DFT results

crystal; space group; case; theory; remark; result
gaseous CHF=CF; -; name: 1,2-difluorovinyl radical; ωB97M-V//ωB97X-D3(BJ); -; anion relaxation energy (E_relaxed − E_neutral geometry) -0.71 eV
o-HfO2; Pca21, No. 29; C(O) center, Wyckoff 4a site, coordinated by 4 Hf and 3 O, mean neighbour distance 2.33 Å; r2SCAN with HSE06 band edges; the host's gap may be too narrow; "charge-state transition level (4+/3+) referenced to the VBM 2.61 eV; charge-state transition level (4+/3+) under the CBM 3.47 eV; charge-state transition level (-/2-) referenced to the VBM 3.09 eV; charge-state transition level (-/2-) under the CBM 3.00 eV"
bare TiN(100); -; "bis(ethylbenzene)molybdenum adsorbed on a full inhibitor layer of butanethiol (bound by BuSH → C4H9S* + ½ H2; 5.6 per nm²), less one molecule per cell,, 1.78 nm² cell, gas at 10 Pa"; transition-state theory on optB88-vdW//r2SCAN+rVV10; "not checked against measurements; a structure isn't fully relaxed; its electronic state is in doubt; the reference layer relaxed to a lower form; with estimated vibrations"; base-10 logarithm of the equilibrium fractional coverage of the intact adsorbate at 250 °C, without reactions -6.2
amorphous SiO2 with 4.1 OH per nm²; -; reaction phenol → OPh* + H* (by O-H scission, opening one of the surface's Si-O bonds), 1.45 nm² cell, gas at 10 Pa; transition-state theory on ωB97M-V//r2SCAN+rVV10; "r2SCAN+rVV10 missed its lab check on sticking probabilities; a lower path may exist; one patch of a glass that a learned potential made; the adsorbed and transition states count from slightly different forms of the surface; the product can fall back, so it assumes a further step that takes 1 s; the slab has a lower form; with estimated vibrations"; "log₁₀ of the net reaction rate per surface site (s⁻¹) at 150 °C, side reactions ignored -6.8; log₁₀ of the net reaction rate per surface site (s⁻¹) at 250 °C, side reactions ignored -5.7; log₁₀ of the net reaction rate per surface site (s⁻¹) at 350 °C, side reactions ignored -6.3; log₁₀ of the net reaction rate per surface site (s⁻¹) at 450 °C, side reactions ignored -7.3"
bare Ru(0001); -; "band of the Ru-N stretch of NH2 bonded to N and Ru (mixed with the skeletal bend at NH bonded to N and two Ru; one mode per cell) at the reacting site after the step N2H4 → NHNH2* + H* (N2H4 dissociates at a bond to H), 1.0 nm² cell"; r2SCAN+rVV10; "such values missed their lab check in r2SCAN+rVV10; the product may have lower forms"; "harmonic normal-mode frequency 412 cm-1; harmonic wavenumber with deuterium substituted for hydrogen 383 cm-1"
amorphous In-Ga-Zn oxide (In:Ga:Zn = 1:1:2); -; Zn atom (bonded to 4 O at 1.96 to 2.00 Å), defect-free, quenched sample 3; LAK on r2SCAN geometries; "such values missed their lab check; a learned potential made the glass"; ⁶⁷Zn quadrupolar coupling constant C_Q -16.1 MHz
Si(100)-2×1 saturated with one OH and one H per dimer (OH groups aligned on one side of the row); -; band of the Si-O stretch of OH bonded to Hf and Si (one mode per cell) at the reacting site after the step O-H* + HfCl4 → O-HfCl3* + HCl, computational cell 1.2 nm² in area; r2SCAN+rVV10; the product may have lower forms; "mean bond distance of the stretching bonds 1.721 Å; longitudinal interatomic force constant (Cartesian IFC) of the bond 16.2 eV/Å²"
amorphous InGaZnO4 cooled from the melt at 270 K/ps; -; "O atom (neighbours Ga at 1.83 Å (which has 5 O), Zn at 1.90 Å (4 O), Zn at 1.94 Å (4 O); 3.6 Å from the defect) at an O vacancy holding one H (charge +1; as H on metal; the missing O was bonded to 2 In and 2 Ga; nearest metals Ga at 1.9 Å, In at 2.2 Å, Ga at 2.6 Å, In at 2.8 Å and In at 3.5 Å)"; HSE06 on r2SCAN geometries; "such values missed their lab check; a learned potential made the glass"; "oxygen-17 quadrupolar coupling C_Q 4.64 MHz; quadrupolar asymmetry parameter η_Q 0.66"
amorphous In-Ga-Zn oxide (In:Ga:Zn = 1:3:2); -; "Zn atom (neighbours O at 1.97, 1.97, 2.01 and 2.04 Å; nearest metal Zn at 3.02 Å; 2.65 Å from the defect) at an O vacancy (charge +2; the missing O was bonded to 1 In, 1 Ga and 1 Zn; nearest metals In at 2.2 Å, Ga at 2.5 Å, Zn at 2.7 Å, Zn at 3.0 Å and Ga at 3.8 Å)"; HSE06 ΔSCF on r2SCAN geometries; "not checked against measurements; a learned potential made the glass; includes a lasting rearrangement of the glass; without the cell's charged background, about 0.2 eV higher per unit of positive charge"; Zn 2p chemical shift in binding energy, referenced to the average of all Zn sites in the defect-free film -0.57 eV
SiBr3 adsorbed on Mo(110); -; -; optB88-vdW//rev-vdW-DF2; "the same calculation in rev-vdW-DF2 missed its lab check; some starts fell apart, so it may be short-lived"; formation energy w.r.t. HBr(g) + SiH4(g) + H2(g) -4.06 eV
the gas-phase ion-pair formation e⁻ + SnMe(NMe2)2 → SnMe(NMe2)⁺ + NMe2⁻ + e⁻; -; -; B2GP-PLYP-D3(BJ)//ωB97X-D3(BJ); not checked against measurements; thermochemical threshold E_th(0 K) 8.07 eV
a-Si3N4 slab terminated by NH2 (4.3 nm⁻²) and NH (4.3 nm⁻²); -; "reaction BuNH2 → C4H10N* + H* (by N-H scission, opening one of the surface's Si-N bonds; BuNH2 = butylamine), 1.16 nm² of surface per supercell"; rev-vdW-DF2//r2SCAN+rVV10; "not checked against measurements; its edge-sharing tetrahedra may be unusually reactive; one patch of a glass that a learned potential made; the slab has a lower form"; ΔE_rxn (separated reactants → adsorbed products) -0.57 eV
single gas-phase pair of neutral Cr and Ga atoms; -; lowest unrestricted SCF solution located; scalar-relativistic r2SCAN; -; "net number of unpaired spins at a separation of 0.6 Å 1; net number of unpaired spins at a separation of 0.7 Å 1; net number of unpaired spins at a separation of 0.8 Å 1; net number of unpaired spins at a separation of 0.9 Å 1; net number of unpaired spins at a separation of 1 Å 1; net number of unpaired spins at a separation of 1.1 Å 1"
Al2Ti; Cmmm, No. 65; with lattice parameters ordered a < b; DFT-r2SCAN; "not checked against measurements; uses lower magnetic states in which it wasn't relaxed"; "Schottky defect formation energy per formula unit, non-interacting defects 5.02 eV; formation energy of a well-separated antisite pair 2.33 eV; E_f(V_Al + Al_i) at infinite separation 5.66 eV; E_f(V_Ti + Ti_i) at infinite separation 5.72 eV"
IrAl; Pm-3m, No. 221; unsupported Ø 1.53 nm nanowire with [110] axial orientation, made, longitudinal transport at 300 K, one 58-atom Al29Ir29 unit per period; PBEsol on rescaled r2SCAN geometries; "not checked against measurements; functionals differ widely on its moments; its moments gain little, and may vanish with more k-points; the k-mesh may miscount a channel"; "G_ball 11.4 G₀; area-normalized ballistic conductance 0.482 ×10¹⁵ S/m²; (G_bal/A)/(G_bal/A)_bulk 1.50; σ/σ_bulk (same constant τ) 0.557"
polar orthorhombic HfO2 (space group Pca2_1) with 3.12% of the cations replaced by Sc and 1.56% of the anions replaced by F; -; no applied stress, one quasirandom Hf31ScO63F supercell, single-domain homogeneous reversal by way of the T phase (P4_2/nmc); r2SCAN+rVV10; -; "average relative displacement of anions and cations on polarization reversal 0.568 Å; effective anion charge averaged over the switching path -1.91 e"
the extrinsic stacking fault on (1 1 1) with displacement vector 1/6[1 1 -2] on each of two planes in fcc Al; -; -; DFT-PBEsol; not checked against measurements; stacking fault energy 0.115 J/m²
amorphous GaZnO_x (Ga/Zn = 1/2); -; "Zn atom (bonded to 4 O; 2.70 Å from the defect) at an O vacancy holding two H (charge +2; as one H on metal and a hydroxyl; the missing O was bonded to 2 Ga and 1 Zn; nearest metals Ga at 1.8 Å, Ga at 1.9 Å, Zn at 2.3 Å, Zn at 2.7 Å and Zn at 3.6 Å)"; DFT-r2SCAN; "such values missed their lab check; a learned potential made the glass"; "⁶⁷Zn quadrupolar coupling constant C_Q 22.3 MHz; quadrupolar asymmetry parameter η_Q 0.15"
Si-terminated fluorite CoSi2(100) with a flat, clean surface; -; in-plane cell area 113 Å²; DFT-r2SCAN; "not checked against measurements; the bare face reconstructs in this cell"; "fraction of reflected electrons with conserved in-plane wavevector 0.51; R_inter (fraction of electrons reflected into another band) 0.45"
the reaction CoCp(CO)2* → Co(cyclo[CCHCHCHCH])(CO)2* + H* on Co/Si-terminated CoSi(100); -; -; harmonic transition-state theory on optB88-vdW//rev-vdW-DF2; the same calculation in rev-vdW-DF2 missed its lab check on barriers; "log10 k_fwd (s⁻¹) at 200 °C 11.4; log10 k_fwd (s⁻¹) at 300 °C 11.6; log10 k_fwd (s⁻¹) at 400 °C 11.8; log10 of the reverse rate constant in s⁻¹ at 300 °C, per site at unit coverages 9.7; log10 of the reactive uptake coefficient per gas-surface collision at T = 300 °C 0.0"
reaction ScCp3(g) + 3 Al(C2H5)3(g) → Al3Sc(s) + 3 CpH(g) + 9 C2H4(g) + 3 H2(g); -; -; RPBE//rev-vdW-DF2; this method missed its lab check, putting depositions too far uphill; "electronic contribution to the reaction energy 7.62 eV; thermodynamic driving force as ΔG of reaction at 200 °C, each gas at 1 bar -0.52 eV; thermodynamic driving force as ΔG of reaction at 300 °C, each gas at 1 bar -1.98 eV; thermodynamic driving force as ΔG of reaction at 400 °C, each gas at 1 bar -3.41 eV"
amorphous In-Ga-Zn-O (In:Ga:Zn = 1:3:6); -; "O atom (bonded to 1 Ga and 3 Zn; 2.73 Å from the defect) at an O vacancy (charge +2; the missing O was bonded to 1 Ga and 3 Zn; nearest metals Zn at 1.9 Å, Zn at 2.4 Å, Ga at 2.8 Å, Zn at 3.0 Å and Zn at 3.1 Å)"; DFT-r2SCAN; "such values missed their lab check; a learned potential made the glass"; "oxygen-17 quadrupolar coupling C_Q 4.86 MHz; quadrupolar asymmetry parameter η_Q 0.36"
an isolated pair of neutral V and Ge atoms; -; lowest electronic state found, head-on collision, by centre-of-mass energy; scalar-relativistic MP2; "not checked against measurements; less sure, as one determinant describes the pair poorly"; r_min(E = 30 eV) 1.257 Å
surface reaction SiFI3* → SiI3* + F* on the Si-terminated MnP-type RhSi(011) surface (axes b < a < c); -; -; optB88-vdW//rev-vdW-DF2; "the same calculation in rev-vdW-DF2 missed its lab check; the path may rise further; only an estimate, as no saddle converged; a reactant or product has no intact minimum; further bonds break past the saddle"; "transition-state energy relative to the adsorbed reactant 0.36 eV; E_TS relative to the gas-phase reactant -0.62 eV"
CH3N(C)CH2CO* → CH3N(C)CH2* + CO* on Ni(111); -; -; RPBE//rev-vdW-DF2; not checked against measurements; energy of reaction with all species adsorbed separately -0.41 eV
gas-phase dissociative electron attachment e⁻ + RhCp(C4H6) → Rh(C4H6)⁻ + Cp; -; ligand: butadiene; PBE0-D3(BJ)//ωB97X-D3(BJ); "not checked against measurements; a ground state's spin is unsure"; thermochemical threshold E_th(0 K) 3.92 eV
amorphous In-Ga-Zn-O (In:Ga:Zn = 2:1:1); -; "O atom (neighbours Zn at 2.01 Å (which has 4 O), In at 2.08 Å (5 O), In at 2.09 Å (5 O); 2.56 Å from the defect) at an O vacancy holding one H (charge +1; as H on metal; the missing O was bonded to 1 In and 2 Ga; nearest metals Ga at 1.8 Å, In at 2.0 Å, Ga at 2.7 Å, Zn at 3.2 Å and In at 3.3 Å)"; LAK on r2SCAN geometries; "such values missed their lab check; a learned potential made the glass"; "oxygen-17 quadrupolar coupling C_Q 3.45 MHz; quadrupolar asymmetry parameter η_Q 0.61"
SiH3F* → SiH2F* + H* on the Si-terminated (10-11) surface of hexagonal MoSi2; -; -; RPBE//rev-vdW-DF2; "not checked against measurements; the surface itself rearranges; a pose with a barely broken bond is lower"; energy of reaction with all species adsorbed separately -0.50 eV
amorphous SiOₓ with x = 1.5 (modelled as Si44O66); -; reaction Si-Si + HF → Si-F + H-Si of one molecule with one Si-Si bond, at one 2.33 Å bond picked as typical, with the attacked Si bonded to 1 O and 3 Si, and the leaving Si to 3 O and 1 Si at angles of 105°, 110° and 115° to the bond; r2SCAN+rVV10; "this method missed its lab check on reaction energies; the glass is a bond-switching model"; "reaction free energy ΔG (T = 25 °C, p = 1 bar for each gas) -0.34 eV; reaction free energy ΔG (T = 400 °C, p = 1 bar for each gas) 0.24 eV; reaction free energy ΔG (T = 900 °C, p = 1 bar for each gas) 1.01 eV"
amorphous TiO2 with 4.1 OH per 100 Å² of surface; -; "tricarbonyl(trimethylenemethane)ruthenium adsorbed on a full inhibitor layer of aniline (bound by aniline + OH* → C6H6N* + H2O; 2.7 per nm²), 1.46 nm² of surface per supercell"; r2SCAN+rVV10; "not checked against measurements; one patch of a glass that a learned potential made"; energy change on adsorption of the intact molecule (negative if bound) -0.92 eV
free pair of neutral copper atoms; -; lowest unrestricted SCF solution located; scalar-relativistic r2SCAN; -; "S² expectation value at an internuclear distance of 0.6 Å 0.00; S² expectation value at an internuclear distance of 0.7 Å 2.01; S² expectation value at an internuclear distance of 0.8 Å 6.00; S² expectation value at an internuclear distance of 0.9 Å 2.01; S² expectation value at an internuclear distance of 1 Å 2.01; S² expectation value at an internuclear distance of 1.1 Å 0.50"
conversion of adsorbed CCHCHCHC and adsorbed oxygen into adsorbed CCHCHCC and adsorbed OH on Rh(211); -; -; optB88-vdW//rev-vdW-DF2; the same calculation in rev-vdW-DF2 missed its lab check; activation energy relative to the separately adsorbed reactants 1.65 eV